We ran r2SCAN meta-GGA on a Cu substitutional on Si (CuSi) in zinc-blende SiC (neutral defect with 3 unpaired electrons) and found that its displacement of Cu from the lattice site is 0.00 Å.
When a Cu substitutional on Al (CuAl) in AlSb (q = -2) is calculated with r2SCAN meta-GGA, the displacement of Cu from the lattice site is 0.01 Å.
We ran r2SCAN meta-GGA on a Cu substitutional on In (CuIn) in c-In₂O₃ (In(S₆) site, q = +2) and found that its displacement of Cu from the lattice site is 0.00 Å.